Calculated properties

MgZnSb [P-3m1, #164]
functional: HSE06
calculated bandgap energy: 0.00 eV